First-principles data

Within r2SCAN+rVV10, Ag₂CdSnS₄ (silver cadmium tin sulfide) [I4̄2m] is found to have a net magnetic moment μ of 0.00 μB/atom.

Within r2SCAN+rVV10, BaIn₂P₂ (barium indium phosphide) [P6₃/mmc] is found to have a modulus of rigidity of 35 GPa and a Young's modulus (Y) of 87 GPa.

Within r2SCAN+rVV10, TlHo₅Te₄ (thallium holmium telluride) [I4/m] is found to have an E_form of -1.34 eV atom⁻¹.

The (101) surface plane of ErNiGe (erbium nickel germanide) [Pnma] (spin-paired calculation) was studied in DFT-r2SCAN, where its surface energy equals 1.27 J m⁻².

Within DFT-r2SCAN, Mg₆Se₅S [C2/m] is found to have a D_calc of 3.96 g/cm3, an energy above the convex hull of competing phases of 16 meV atom⁻¹ and a cohesive energy (E_coh) of 3.65 eV atom⁻¹.

VIn31Sn16Se16 [P2] was studied in r2SCAN+rVV10, where its net magnetic moment μ equals 0.00 μB/atom.

Within DFT-r2SCAN, Zr4PdGa [I422] is found to have a modulus of rigidity of 17 GPa and a Young's modulus (Y) of 48 GPa.

Within DFT-r2SCAN, the (151) surface plane of HfTaB₃ (hafnium tantalum boride) [Cmcm] is found to have an electron work function of 3.98 eV.

Within DFT-r2SCAN, intermetallic Mg₂ZrIr₃(100) surface [Cmmm] is found to have an electron work function of 4.42 eV.

L12 Fe₃Ga(111) surface [Pm3̄m] was studied in RPBE, where its O adsorption energy (RPBE) equals -0.24 eV.

intermetallic MnCo₅Ga₂ [I4/mmm] was studied in DFT-r2SCAN, where its bulk modulus B equals 190 GPa.

Within DFT-HSE06, AgMg₂GaS₄ (silver magnesium gallium sulfide) [I4̄2m] is found to have a calculated energy band gap of 3.26 eV.

Within DFT-r2SCAN, LaRhO3 [Cmcm] is found to have a bulk modulus B of 194 GPa.

Sc7NbB16 [P6/mmm] was studied in DFT-r2SCAN, where its D_calc equals 4.07 g/cm3, its energy above the convex hull of competing phases equals -2 meV atom⁻¹, its cohesive energy (E_coh) equals 6.48 eV atom⁻¹ and its DOS at the Fermi level equals 0.24 per eV per atom.

Ba₁₆Co₁₅VO₄₈ (barium cobalt vanadium oxide) [P1̄] was studied in r2SCAN+U, where its D_calc equals 6.07 g/cm3 and its energy above the convex hull of competing phases equals 19 meV atom⁻¹.

Within r2SCAN+rVV10, the (100) surface plane of Sr₂Bi₂Se₅ (strontium bismuth selenide) [Pnma] is found to have an ionization energy of 5.62 eV.